DFT results

Compound; Case; Functional; Remark; Bader charge of the reacting Hf atom at the transition state [e]; Bader charge of the reacting H atom at the transition state [e]
amorphous HfO2 with 6.7 OH/nm²; reaction OH* + EtOH → OEt* + H2O (EtOH = ethanol), simulation cell cross-section 1.19 nm²; r²SCAN+rVV10; one patch of a glass that a learned potential made; 2.74; 0.62